Computed values

Formula & Space group & System & Functional & Result \\
\hline
AgCuNb₁₀ & Cmmm & 1/1 superlattice & DFT-PBEsol & enthalpy of formation 0.08 eV per atom \\
Ni2SnTe2 & - & sheet, two layers, turned 180°, Te over Te & PBEsol+DMFT & maximum dynamically screened moment of a d shell in the paramagnetic state 0.058 Bohr magnetons; largest unscreened (instantaneous) d-shell local moment 0.975 Bohr magnetons; mass enhancement m*/m 1.169 \\